Calculated properties

DFT (PBEsol) gives CsRbK₂Cl₄ (space group P2/m, monoclinic) a softest optical mode frequency at q = 0 (negative if unstable) of 41.25 cm-1, a ⟨ε∞⟩ of 2.432 and an isotropically averaged refractive index n(λ → ∞) of 1.559.

CHGNet 0.3.0+D3(BJ) (machine-learned potential) predicts that Mg₂HgZn₂O₅ (space group R3m, rhombohedral) (under 12 GPa pressure) has a softest optical mode frequency at q = 0 (negative if unstable) of -63.68 cm-1.

DFT (PBEsol) predicts that MgCdZn2O4 (space group Cmmm) (+0.75% shear strain between [010] and [001]) has a softest optical mode frequency at q = 0 (negative if unstable) of -77.91 cm-1.

DFT (r2SCAN) gives pseudowollastonite-type strontium metasilicate ((001) biaxial strain, ε = +1.2%) a softest optical mode frequency at q = 0 (negative if unstable) of 87.17 cm-1, a ⟨ε∞⟩ of 2.619 and an isotropically averaged refractive index n(λ → ∞) of 1.618. In experiments on unstrained SrSiO3 (C2/c), the refractive index is 1.637 (at 589 nm, greatest principal value).

DFT (PBEsol) predicts that CsLuScF₇ (space group Amm2, orthorhombic) has a softest optical mode frequency at q = 0 (negative if unstable) of 55.37 cm-1, a ⟨ε∞⟩ of 2.487 and an isotropically averaged refractive index n(λ → ∞) of 1.577.

PET-OMat-S (machine-learned potential) predicts that WRh (space group Pmma, orthorhombic) ((010) biaxial strain, ε = +2.4%) has a softest optical mode frequency at q = 0 (negative if unstable) of 88.62 cm-1.

Stillinger-Weber (force field) predicts that CdZn₄S₃Te₂ (space group R3m, rhombohedral) has a softest optical mode frequency at q = 0 (negative if unstable) of 41.53 cm-1.

DFT (PBEsol) gives RuNi₃Ge₂ (space group P4mm, tetragonal) a softest optical mode frequency at q = 0 (negative if unstable) of 101.3 cm-1.

PET-OMat-S (machine-learned potential) gives NbSi₅C₆ (space group P3m1, trigonal) a softest optical mode frequency at q = 0 (negative if unstable) of 84.23 cm-1.

hybrid DFT (HSE06) gives Rb₃AuI₂ (space group I4/mmm, tetragonal) a softest optical mode frequency at q = 0 (negative if unstable) of 19.40 cm-1.

GAM gives YGaAl₂N₄ (space group Pmm2, orthorhombic) (constrained to the ScGaAl₂N₄ lattice) a softest optical mode frequency at q = 0 (negative if unstable) of 124.9 cm-1, a ⟨ε∞⟩ of 5.563 and an isotropically averaged refractive index n(λ → ∞) of 2.359.

DFT (PBEsol) predicts that TaTiCN (space group P6̄m2, hexagonal) has a softest optical mode frequency at q = 0 (negative if unstable) of 50.16 cm-1.

PET-OMat-S (machine-learned potential) predicts that Al₄NP₂As (space group R3m, rhombohedral) (constrained to the Ga₄NP₂As lattice) has a softest optical mode frequency at q = 0 (negative if unstable) of 70.51 cm-1.

DFT (r2SCAN) gives Hg7Cu (space group Fmmm) a softest optical mode frequency at q = 0 (negative if unstable) of -27.37 cm-1.

hybrid DFT (HSE06) predicts that Sc2Ag3 (space group I4/mmm) (at 7.5 GPa) has a softest optical mode frequency at q = 0 (negative if unstable) of 104.2 cm-1.

DFT (PBEsol) predicts that K₂NaBi (space group P6₃/mmc, hexagonal) (-3% (0001) biaxial strain, out-of-plane dimension fixed) has a softest optical mode frequency at q = 0 (negative if unstable) of 32.87 cm-1.